Al3Pb (Pm-3m) by DFT (PBEsol) => ΔHf 0.27 eV per atom
Si2SeO3 (C2) by TM => ΔHf -2.16 eV per atom